HSE06 ΔSCF on r2SCAN geometries run on amorphous phase of In-Ga-Zn-O with 5:1:6 cation stoichiometry, metal with a share of the trapped electrons at interstitial H (charge -1; with two electrons trapped on metals) (remark: not checked against measurements; a learned potential made the glass; without the cell's charged background, about 0.2 eV higher per unit of positive charge; most sites may ionize in a larger cell; some sites aren't minima in HSE06; most sites include a lasting rearrangement of the glass; most sites are probably less stable than at charge +1) finished: lowest Zn 2p binding energy shift among 7 Zn sites with respect to the Zn average in the defect-free film = -0.59 eV, Zn 2p core-level binding energy shift relative to the Zn average in the defect-free film (maximum over 7 sites where the atom is Zn) = 0.33 eV
HSE06-D3(BJ)//r2SCAN+rVV10 run on amorphous Al2O3 with 7.2 OH per nm², reaction O-H* + SiMe(NMe2)3 → O-SiMe(NMe2)2* + HNMe2 (SiMe(NMe2)3 = tris(dimethylamino)(methyl)silane), 1.11 nm² cell (remark: not checked against measurements; one patch of a glass that a learned potential made; the slab has a lower form) finished: ΔE_rxn (separated reactants → separated products) = -1.25 eV
r²SCAN run on a-InGaZnO4 (cooling rate 270 K/ps), O atom (bonded to 2 In, 1 Ga and 1 Zn at 2.02 to 2.24 Å), quenched, defect-free, sample ID 3 (remark: such values missed their lab check; a learned potential made the glass) finished: C_Q(¹⁷O) = -2.40 MHz, asymmetry parameter η of the electric field gradient tensor = 0.84
DD-RSH-CAM run on hexagonal La2O3 (No. 164), O-site N (N_O), Wyckoff 1a site, coordinated by 6 La and 6 O, mean neighbour distance 2.94 Å (remark: this method missed its lab check on levels) finished: emission FWHM at room temperature for hole capture in charge state -1 = 0.58 eV
ωB97M-V//r2SCAN+rVV10 run on a-Si3N4 with 4.3 NH2/nm² and 4.3 NH/nm², reaction [C4H7O2]* + Hf(NMe2)4 → NMe2* + [C4H7O2]Hf(NMe2)3 (Hf(NMe2)4 = tetrakis(dimethylamido)hafnium) at a full inhibitor layer of butanoic acid (bound by nPrCOOH + NH2* → C4H7O2* + NH3; 4.3 per nm²), less one molecule per cell,, 1.16 nm² surface unit cell (remark: not checked against measurements; a higher saddle may lie on the way; its edge-sharing tetrahedra may be unusually reactive; one patch of a glass that a learned potential made; the slab has a lower form) finished: ETS − E(separated reactants) = 1.95 eV, barrier height measured from the adsorbed state = 2.78 eV
r2SCAN+rVV10 run on midpoint configuration between AbC AcB and AbC BaC in antiparallel-stacked bilayer SnSe2, 2 GPa out-of-plane compression, bottom-to-top site notation, anions capitalized (remark: not checked against measurements) finished: ΔE (ΔH) relative to AbC AcB stacking = 41.09 meV per unit cell, vertical separation between the closest atomic planes of neighboring layers = 2.934 angstrom
PBEsol (partly with r2SCAN force constants) + T-matrix and Boltzmann transport run on 3C-SiC (F-43m), W on Si's site, charge +2, no free-carrier scattering, 1e20 defects/cm³ (remark: the same calculation in r2SCAN missed its lab check on dopants that give free carriers; the defect's scattering is probably a little low; from a small supercell, whose images affect the defect strongly) finished: mean inverse phonon lifetime at 2 THz from defect-induced force-constant changes alone = 0.19 ns⁻¹, mean inverse phonon lifetime at 3 THz from defect-induced force-constant changes alone = 0.99 ns⁻¹, mean inverse phonon lifetime at 4 THz from defect-induced force-constant changes alone = 3.2 ns⁻¹, mean inverse phonon lifetime at 6 THz from defect-induced force-constant changes alone = 16 ns⁻¹, mean inverse phonon lifetime at 8 THz from defect-induced force-constant changes alone = 50 ns⁻¹, mean inverse phonon lifetime at 12 THz from defect-induced force-constant changes alone = 50 ns⁻¹
r²SCAN run on amorphous In-Zn mixed oxide with a molar In-to-Zn ratio of 1:5, Zn atom (neighbours O at 1.91, 1.92 and 1.95 Å; nearest metal Zn at 2.69 Å; 2.02 Å from the defect) at an O vacancy (charge +1; the missing O was bonded to 1 In and 4 Zn; nearest metals Zn at 2.0 Å, Zn at 2.0 Å, Zn at 2.0 Å, In at 2.5 Å and Zn at 2.7 Å) (remark: a learned potential made the glass; it may ionize in a larger cell; this form is never the stable one in HSE06) finished: s contribution to the local spin moment in the PAW sphere = 0.024 electrons, p-electron spin moment of the atom within its PAW sphere = 0.033 electrons, on-site d spin population (PAW sphere) = 0.009 electrons
B3LYP-D4/C-PCM run on first intermediate in the cleavage of the Si–Ge bond of the SiGe cluster model Si(GeH3)F2-GeH3 by OH⁻ in water, 3 further explicit waters, etchant at 1 mol/L, associative path; at this point: adduct finished: length of the Si–Ge bond to the leaving group = 2.405 angstrom, Si–O bond distance (new bond) = 1.700 angstrom, new bond–leaving group bond angle = 119 deg
optB88-vdW//rev-vdW-DF2 run on an adlayer of CN on Al/Rh-terminated RhAl(110), 1.01 nm² cell (remark: not checked against measurements; may be far too high, as forms that rebuild the surface were set aside) finished: average formation energy per adsorbate at a coverage of 11.9 nm⁻², relative to gas-phase CH4, NH3 and H2 = 3.08 eV, average formation energy per adsorbate at a coverage of 13.8 nm⁻², relative to gas-phase CH4, NH3 and H2 = 3.54 eV
optB88-vdW//r2SCAN+rVV10 run on bare TiN(100) slab, reaction MoO2Cl2 → MoO2Cl* + Cl* at a full inhibitor layer of ethanethiol (bound by EtSH → C2H5S* + ½ H2; 5.0 per nm²), 1.78 nm² surface unit cell (remark: not checked against measurements; from a constrained structure, not a true saddle) finished: ETS − E(separated reactants) = -1.65 eV, shift of the transition-state energy by the inhibitor, inhibited less uninhibited surface, each at its best site = 1.83 eV
r2SCAN+rVV10 run on bare Ru(0001), HfI4 adsorbed on a full inhibitor layer of trimethoxy(propyl)silane (bound by Si(nPr)(OMe)3 → SiC6H15O3* + ½ H2; 1.9 per nm²), 1.57 nm² cell finished: d_min(I_molecule–H_inhibitor) = 3.15 angstrom, z-position of the precursor Hf relative to the top heavy atom of the undisturbed layer = 2.0 angstrom, net Bader charge of the adsorbed molecule = -0.07 e
ωB97M-V//ωB97X-D3(BJ) run on gas-phase dissociation TaMeCl3⁻ → TaMeCl2⁻ + Cl (remark: not checked against measurements; a ground state's spin is unsure) finished: dissociation energy D_0 = 4.97 eV
PBE0-D3(BJ) run on gaseous IrF5 finished: permanent dipole moment = 1.26 D, E_HOMO = -9.49 eV, calculated HOMO–LUMO gap = 3.00 eV, zero-point vibrational energy (ZPVE) = 29.1 kJ/mol, standard absolute molar entropy, 298 K = 371 J/(mol K), wavenumber of the strongest IR-active mode in the harmonic approximation = 684 cm^-1
PBEsol ΔSCF on r2SCAN+rVV10 geometries run on hydroxylated (-111) face of monoclinic-phase HfO2 bearing 2.3 terminal and 2.3 bridging OH groups per square nanometer, O atom (in C5H7O2; bonded to C, and to Hf of the surface; accepting an H bond from O; one of 2 alike) of reacted acetylacetone (enol) (split into C5H7O2 (on Hf) and H (on O)), areal coverage of 0.76 per square nanometer (remark: not checked against measurements; other products may be lower) finished: O 1s BE shift (ref. C-bonded O in Hacac gas) = -0.52 eV
RPBE//r2SCAN+rVV10 run on clean Mo(110), trimethylaluminium adsorbed, 1.12 nm² surface unit cell (remark: not checked against measurements; a lower, reacted state exists) finished: E_ads of the molecule (negative = bound) = -0.56 eV
r2SCAN+rVV10 run on t-ZrO2:Y (P42/nmc) with 6.25% Y on the cation sublattice and 1.56% charge-compensating V_O on the O sublattice, film constrained in plane to the (001) net of the polar phase, biaxially strained by 0%, own lowest-energy orientation, alloy modeled by one Zr30Y2O63 SQS finished: cell volume per cation = 34.13 Å^3, in-plane film stress, averaged over the two in-plane directions (tensile > 0) = 2.1 GPa
HSE06 on r2SCAN geometries run on non-crystalline In2O3, In atom (with a share of the trapped electrons; neighbours O at 2.07, 2.08 and 2.16 Å; nearest metal In at 3.05 Å; 1.76 Å from the defect) at an O vacancy (charge 0; the missing O was bonded to 4 In; nearest metals In at 1.8 Å, In at 2.2 Å, In at 2.9 Å, In at 3.0 Å and In at 3.1 Å) (remark: such values missed their lab check, which had only other elements; a learned potential made the glass; it may ionize in a larger cell; includes a lasting rearrangement of the glass) finished: quadrupole coupling constant C_Q of ¹¹⁵In = 223 MHz, asymmetry parameter η of the electric field gradient tensor = 0.17
r2SCAN+rVV10 run on monoclinic Hf0.5Zr0.5O2, space group P21/c, with Al on 3.12% and Ta on 3.12% of cation sites, unstressed, disorder represented by a single Hf15Zr15AlTaO64 quasirandom cell finished: ⟨Z*⟩ of Al = 3.51 e, ⟨Z*⟩ of Hf = 5.18 e, ⟨Z*⟩ of Zr = 5.25 e, ⟨Z*⟩ of Ta = 6.21 e, ⟨Z*⟩ of O = -2.60 e
r2SCAN+rVV10 run on otherwise H-terminated Si(001)-(2×1) with nonrebonded SB steps, reaction SnH4(g) → SnH3* + H* (dissociative adsorption) at two neighbouring atoms of a step's edge (bare Si and bare Si), surface cell area 4.73 nm² (remark: not checked against measurements) finished: ΔE_ads before reaction (negative if bound) = -0.25 eV, product energy referenced to the separated reactants = -2.61 eV
RPBE-D3//r2SCAN+rVV10 run on C2H4 adsorbed on bare α-quartz SiO2(0001), closed by siloxane bridges, coverage 0.70 per nm², intact (remark: not checked against measurements) finished: E_ads (negative for stable adsorption) = -0.20 eV
PBEsol run on one Co atom on the otherwise adsorbate-free, distorted (100) surface of cubic TaN, unreacted with the surface (remark: the same calculation in r2SCAN+rVV10 missed its lab check; a soft, vacancy-free slab, unlike the real crystal) finished: energy gain on adsorption of an isolated atom, E(slab) + E(free atom) − E(adatom/slab) = 3.90 eV
r²SCAN run on the fcc Cu(001) / Al-terminated CsCl-type RuAl(001) junction, listed from the bottom up, matched at 13:10 surface cells, strained by up to 1.7%, each crystal's close-packed rows turned from the last one's by 15° (remark: an idealized interface) finished: net sheet charge density of the lower Cu (Bader partitioning) = -6.7 e/nm², net Bader charge per area of the upper RuAl = 6.7 e/nm²
r2SCAN+rVV10 run on Al- and V-codoped o-HfO2 (Pca2₁), Al at 6.25% and V at 6.25% of the cation sublattice, fully relaxed (zero stress), one Hf28Al2V2O64 SQS realization, single ferroelectric domain, Voigt axes 1 ∥ long lattice vector and 3 ∥ P counted from fluorite (remark: not checked against measurements) finished: second-order elastic constant C11 = 263 GPa, second-order elastic constant C22 = 385 GPa, second-order elastic constant C33 = 377 GPa, second-order elastic constant C23 = 130 GPa, second-order elastic constant C13 = 67 GPa, second-order elastic constant C12 = 113 GPa
PW6B95-D3(BJ)//ωB97X-D3(BJ) run on the gas-phase oxidative addition RhH(CO)3 + NH3 → RhH2(NH2)(CO)3 (remark: the same calculation in ωB97M-V missed its lab check on activation energies) finished: enthalpic barrier at 298 K from infinitely separated reactants along the singlet reaction path = 161.4 kJ/mol
r2SCAN+rVV10//rev-vdW-DF2 run on CH2CC* dissociation into CH2* and C2* on Cu(111) (remark: the same calculation in rev-vdW-DF2 missed its lab check) finished: activation energy from the adsorbed reactant = 1.99 eV
PBEsol run on W (No. 229), under uniaxial tension along [221], all other stress components relaxed (remark: not checked against measurements) finished: critical engineering strain εc at peak tensile stress = 25 %
RPBE//rev-vdW-DF2 run on reaction Rh(cod)* → Rh* + cod* on Rh(111), cod: 1,5-cyclooctadiene (remark: a much lower path may exist; DFT didn't follow the whole path) finished: activation energy from the adsorbed reactant = 2.20 eV
rev-vdW-DF2 run on a 4-atom W cluster on monolayer WSe2, unreacted with the surface (remark: the same calculation in r2SCAN+rVV10 missed its lab check) finished: energy of the heaped or upright form less the flat-lying form = -0.85 eV
r2SCAN with spin–orbit coupling + Boltzmann transport with a constant mean free path run on YRh4B4 (P42/nmc), r2SCAN structure (remark: the same calculation in r2SCAN missed its lab check) finished: apparent charge-carrier density from the modulus of the mean Hall constant at 295 K = 5.57 ×10²² cm⁻³, Hall mobility μH at 295 K per nanometer of mean free path = 0.784 cm²/Vs
ωB97M-V//ωB97X-D3(BJ) run on gaseous InMeF2, name: difluoro(methyl)indium finished: energy of the relaxed cation relative to the cation at the neutral geometry = -1.10 eV, ΔE for anion relaxation from the neutral equilibrium structure = -1.17 eV
ωB97M-V//ωB97X-D3(BJ) run on WCl5⁺ + NH2 dissociation channel of isolated WCl5(NH2)⁺ (remark: not checked against measurements) finished: dissociation energy D_0 = 1.45 eV